Computed values

Within HISS, a Si vacancy with added 4 H near the interface of SiO$_{2}$ on Si$_{0.75}$Ge$_{0.25}$(001) strained to Si (3.5 Å deep in Si$_{0.75}$Ge$_{0.25}$, measured from interface 1) (remark: one site in one model; a nearby site is lower; a lower state of another sort isn't counted; includes a wider rearrangement of the stack; not checked against measurements) is found to have an energy released on binding 4 free H atoms at constant charge 0 of 12.55 eV, an E$_{b}$ relative to 4 isolated H atoms (E$_{b}$ > 0 if bound), E$_{F}$ at the valence band maximum of Si$_{0.75}$Ge$_{0.25}$ of 12.55 eV and a dissociation energy into 4 free H atoms, Fermi level at midgap of Si$_{0.75}$Ge$_{0.25}$ of 12.55 eV.